DFT results

Calculations on the (010) surface plane of TiRu6Si5 in Cmmm, #65 (6.2 Å film) with r²SCAN+SOC yield an electron work function of 4.86 eV.